DFT results

With r²SCAN, we obtain for AlSc4N5 (I4/m, #87) a volume of 10.8 Å3/atom.